- α-Al2O3 (R-3c), Ta_i, charge 0, spin 1/2, about C1 symmetry, nucleus: O with 3 Al at 1.81 to 1.93 Å and 1 Ta at 2.18 Å, 2.18 Å from the atom with the most spin: DD-PBE0 on HSE06 geometries (remark: the sign means little, as η is near 1) electric quadrupole interaction constant eQV_zz/h of O-17 -1.40 MHz
- monoclinic HfO2, N_O-Ti_Hf pair, charge +2, spin 1/2, on the O site with 3 Hf at a mean 2.08 Å, about C1 symmetry, nucleus: O with 1 N at 1.37 Å, 2 Hf at 2.23 to 2.26 Å and 1 Ti at 2.26 Å, 1.37 Å from the atom with the most spin: r²SCAN on HSE06 geometries electric quadrupole interaction constant eQV_zz/h of O-17 -11.3 MHz, Voronoi spin population of the atom 0.115 electrons